First-principles data

AuLi₂Mg₃ (P3̄m1), -1.5% biaxial strain in the (10-10) plane; RPBE; density of states within about 0.2 eV of the Fermi level 0.349 states/eV per atom; energy relative to the unstrained cell 2.442 meV/atom; mean in-plane stress, positive in tension -1.398 GPa
CuLiNbZr (Pmm2); GGA-PBE; density of states within about 0.2 eV of the Fermi level 0.821 states/eV per atom
Te (C2/m); LDA (remark: doubtful: the k-mesh, or the interpolation on it, may be too coarse); density of states within about 0.2 eV of the Fermi level 0.450 states/eV per atom; mean Fermi velocity 7.327 10⁵ m/s
InIr (Pm3̄m); GGA-PBE; density of states within about 0.2 eV of the Fermi level 0.611 states/eV per atom; mean Fermi velocity 3.123 10⁵ m/s
GeHfSi (Fdd2); GGA-PBEsol; density of states within about 0.2 eV of the Fermi level 0.304 states/eV per atom
MnO₆Sr₂Ti (P4/mmm), +1% uniaxial strain along [100]; LDA (remark: not the ground state; doubtful); density of states within about 0.2 eV of the Fermi level 0.119 states/eV per atom; spin polarisation near the Fermi level 89.23 %
hafnium monosilicide (P6₃/mmc), at 1.5 GPa; GGA-PBE (remark: doubtful: the k-mesh, or the interpolation on it, may be too coarse); density of states within about 0.2 eV of the Fermi level 0.331 states/eV per atom; mean Fermi velocity 4.696 10⁵ m/s
AsBInSb (Pmm2); SCAN; density of states within about 0.2 eV of the Fermi level 0.448 states/eV per atom; mean Fermi velocity 6.985 10⁵ m/s